DFT results

According to hybrid DFT (HSE06), CdZnTiSe4 (#82) has a calculated minimum direct band gap of 2.491 eV.

According to DFT (PBEsol), MgCdZn2O4 (#160) has an E_f of -1.6 eV per atom.